- HfO2 in the orthorhombic Pbcn structure with 3.12% Mg and 3.12% W substitution on the cation sublattice, 0 GPa, Hf30MgWO64 quasirandom supercell, single configuration: r2SCAN+rVV10 effective coordination number of Mg 5.9, mean bond distance of Mg to its bonded neighbours 2.105 Å, effective coordination number of Hf 5.8, mean bond distance of Hf to its bonded neighbours 2.077 Å, effective coordination number of W 5.7, mean bond distance of W to its bonded neighbours 1.914 Å